Calculated properties

orthorhombic SrAg₂SiS₄ [I222, orthorhombic]; r²SCAN; average electron effective mass: 0.29 m0
tetragonal RbLi₂VO₄ [I4̄2m, tetragonal]; PBEsol; average electron effective mass: 3.62 m0
tetragonal W₂B [I4/mcm, tetragonal], +4.5% uniaxial strain along [100], other dimensions held; PBEsol (remark: without LO-TO splitting); maximum zone-center phonon frequency (no LO-TO splitting): 550 1/cm
hexagonal SrCuBi [P6̄m2, hexagonal]; PET-OMat-S (machine-learned potential); ΔH_f: -0.5 eV atom⁻¹
monoclinic Ca₂ZnO₃ [C2/m, monoclinic]; MACE-MPA-0 (machine-learned potential); VRH shear modulus G: 46.94 GPa; E_VRH: 124.3 GPa; ν_VRH: 0.325; longitudinal sound speed in the polycrystalline material: 6.556 km/s; transverse elastic wave velocity in the polycrystal: 3.341 km/s; elastic Debye temperature θ_D: 477.2 K
tetragonal ordered Sn₀.₈Ge₀.₂Se [I4, tetragonal]; PBEsol; unit-cell edge length a: 9.297 Å; cell length c: 5.916 Å; volumetric mass density: 6.121 g/cm³; mean NN distance: 2.821 Å
hexagonal KAgF₂ [P6₃/mmc, hexagonal]; r²SCAN+D3(BJ); static dielectric constant ε_0: 7
trigonal ordered In₀.₅Al₀.₅P [P3m1, trigonal], at 4 GPa; r²SCAN; unit-cell edge length a: 3.944 Å; cell length c: 6.516 Å; volumetric mass density: 3.855 g/cm³; mean NN distance: 2.379 Å; shortest P–neighbor distance in the first coordination shell: 2.331 Å; longest center-to-vertex distance in the P coordination polyhedron: 2.517 Å
triclinic AuPSe₂ [P1, triclinic]; HSE06+D3(BJ); V/N: 22 Å³/atom
rhombohedral Al₅N₂P₃ [R3m, rhombohedral]; LDA (remark: doubtful: it includes the strain energy of another functional's geometry); ΔH_f: -0.8 eV atom⁻¹
tetragonal ordered Mg₀.₂₅Hg₀.₇₅S [I4̄2m, tetragonal]; PBEsol; elastic stiffness coefficient c13: 53.45 GPa; elastic stiffness coefficient c33: 70.84 GPa; elastic stiffness coefficient c44: 24.26 GPa; ν_VRH: 0.376; longitudinal sound speed in the polycrystalline material: 3.570 km/s; transverse elastic wave velocity in the polycrystal: 1.593 km/s
rhombohedral Zn₃InGaO₆ [R3m, rhombohedral]; r²SCAN+D3(BJ); calculated bandgap energy: 1.6 eV [lab value: Zn3InGaO6 (amorphous): optical gap 2.95 eV (298 K, nominal target composition, film Zn content differs, Tauc plot)]
trigonal MoSiGe [P3₂12, trigonal]; r²SCAN+D3(BJ)-ATM (remark: doubtful: the gap is so narrow that the bands may be crossed or inverted); calculated minimum vertical band gap: 0.554 eV
NaCaLaBr6 [P3]; HSE06; ΔH_f: -2.1 eV atom⁻¹
Tl4Bi [P-3m1]; r²SCAN; calculated bandgap energy: 0.0 eV
kesterite-type Cu₂ZnSnS₄, -4.5% uniaxial strain along [001], other dimensions held; PBEsol; energy relative to the unstrained structure: 13.54 meV per atom; applied uniaxial stress (σ > 0 for tension): -5.072 GPa